Calculated properties

When the reaction [CHO2]* + Ru(EtCp)2 → EtCp* + [CHO2]Ru(EtCp) (Ru(EtCp)2 = bis(ethylcyclopentadienyl)ruthenium) at a full inhibitor layer of HCOOH (bound by HCOOH + OH* → CHO2* + H2O; 1.4 per nm²) on methylated amorphous SiO2 (a model of SiOCH), with 2.8 Si-CH3 and 1.4 OH per nm² (1.45 nm² cell, gas at 10 Pa) is calculated with transition-state theory on optB88-vdW//r²SCAN+rVV10 (remark: not checked against measurements; from a constrained structure, not a true saddle; one patch of a glass that a learned potential made; the slab may have a lower form; with estimated vibrations), the Arrhenius activation energy Ea with the adsorbed state as initial state, T = 250 °C is 3.19 eV, the log10(k/s⁻¹) from the adsorbed state at 250 °C is -17.6, the base-10 logarithm of the reverse rate coefficient in s⁻¹ at 250 °C is 2.9 and the lg of the reactive collision probability at the surface at 250 °C is -28.1.
We ran transition-state theory on optB88-vdW//r²SCAN+rVV10 on the reaction [C5H7O2]* + HfCp2Cl2 → Cl* + [C5H7O2]Hf(C5H5)2Cl* (HfCp2Cl2 = dichlorobis(cyclopentadienyl)hafnium) at a full inhibitor layer of acetylacetone (enol) (bound by Hacac → C5H7O2* + ½ H2; 2.7 per nm²) on bare Cu(111) (1.48 nm² cell, gas at 10 Pa) (remark: not checked against measurements; a higher saddle may lie on the way; an unconfirmed saddle; with estimated vibrations) and found that its Arrhenius activation energy Ea with the adsorbed state as initial state, T = 250 °C is 0.87 eV, its log10(k/s⁻¹) from the adsorbed state at 250 °C is 4.2 and its log₁₀ of the forward reaction rate per surface site (s⁻¹) at 250 °C, back reaction ignored is -0.5.
We ran transition-state theory on optB88-vdW//r²SCAN+rVV10 on the reaction O-H* + SiCl4 → O-SiCl3* + HCl on amorphous Al2O3 with 7.2 OH per nm² (1.11 nm² cell, gas at 10 Pa) (remark: r2SCAN+rVV10 missed its lab check on sticking probabilities; a higher saddle may lie on the way; includes a surface proton's move; one patch of a glass that a learned potential made; other bonds change too; the slab has a lower form) and found that its Arrhenius activation energy Ea with the adsorbed state as initial state, T = 250 °C is 0.14 eV and its log10(k/s⁻¹) from the adsorbed state at 250 °C is 11.2.
When the reaction C4H10O3P* + H2 → BuPO3H2 + H* at a full inhibitor layer of butylphosphonic acid (bound by BuPO3H2 + OH* → PC4H10O3* + H2O; 3.3 per nm²) on amorphous HfO2 with 6.7 OH/nm² (in-plane cell area 1.19 nm², pressure of the gas 10 Pa) is calculated with transition-state theory on optB88-vdW//r²SCAN+rVV10 (remark: r2SCAN+rVV10 missed its lab check on layers' densities and losses; one patch of a glass that a learned potential made), the Arrhenius activation energy Ea with the adsorbed state as initial state, T = 250 °C is 1.99 eV, the log10(k/s⁻¹) from the adsorbed state at 250 °C is -10.7 and the lg of the reactive collision probability at the surface at 250 °C is -31.6.
When the reaction Ru(tmm)(CO)3 → Ru(tmm)(CO)2* + CO (Ru(tmm)(CO)3 = tricarbonyl(trimethylenemethane)ruthenium) on amorphous Si3N4 with 4.3 F and 4.3 NH per nm² (1.16 nm² cell, gas at 10 Pa) is calculated with transition-state theory on optB88-vdW//r²SCAN+rVV10 (remark: r2SCAN+rVV10 missed its lab check on sticking probabilities; its edge-sharing tetrahedra may be unusually reactive; one patch of a glass that a learned potential made; the slab has a lower form; with estimated vibrations), the Arrhenius activation energy Ea with the adsorbed state as initial state, T = 250 °C is 1.80 eV, the log10(k/s⁻¹) from the adsorbed state at 250 °C is -4.1, the base-10 logarithm of the reverse rate coefficient in s⁻¹ at 250 °C is 8.1 and the lg of the reactive collision probability at the surface at 250 °C is -14.4.
When the reaction Ru(EtCp)2 → C14H17Ru* + H* (by C-H scission; Ru(EtCp)2 = bis(ethylcyclopentadienyl)ruthenium) at a full inhibitor layer of trimethoxy(propyl)silane (bound by Si(nPr)(OMe)3 → SiC5H13O2* + CH2O* + ½ H2; 2.0 per nm²), less one molecule per cell, on bare W(110) slab (in-plane cell area 1.48 nm², pressure of the gas 10 Pa) is calculated with transition-state theory on rev-vdW-DF2//r²SCAN+rVV10 (remark: not checked against measurements; the reference layer relaxed to a lower form; with estimated vibrations), the Arrhenius activation energy Ea with the adsorbed state as initial state, T = 250 °C is 0.29 eV, the log10(k/s⁻¹) from the adsorbed state at 250 °C is 10.3, the base-10 logarithm of the reverse rate coefficient in s⁻¹ at 250 °C is 4.1 and the lg of the reactive collision probability at the surface at 250 °C is 0.0.
We ran transition-state theory on rev-vdW-DF2//r²SCAN+rVV10 on the reaction MoF6 → MoF5* + F* on OH-covered wurtzite CoO(0001) (5.7 bridging OH/nm²) as a model for the native oxide on Co (in-plane cell area 1.40 nm², pressure of the gas 10 Pa) (remark: this method missed its lab check on sticking probabilities; a higher saddle may lie on the way; a lower path may exist; includes a rearrangement of the surface; other bonds change too; the saddle may be that of another motion; this method nearly closes the oxide's gap) and found that its Arrhenius activation energy Ea with the adsorbed state as initial state, T = 250 °C is 0.26 eV and its log10(k/s⁻¹) from the adsorbed state at 250 °C is 10.6.
When the reaction HfCpCl3 → Hf(C5H5)Cl2* + Cl* (HfCpCl3 = trichloro(cyclopentadienyl)hafnium) on TiN(100) (clean surface) (in-plane cell area 1.16 nm², pressure of the gas 10 Pa) is calculated with transition-state theory on optB88-vdW//r²SCAN+rVV10 (remark: r2SCAN+rVV10 missed its lab check on sticking probabilities), the Arrhenius activation energy Ea with the adsorbed state as initial state, T = 250 °C is 0.48 eV, the log10(k/s⁻¹) from the adsorbed state at 250 °C is 8.3, the base-10 logarithm of the reverse rate coefficient in s⁻¹ at 250 °C is 8.7 and the log₁₀ of the forward reaction rate per surface site (s⁻¹) at 250 °C, back reaction ignored is 4.1.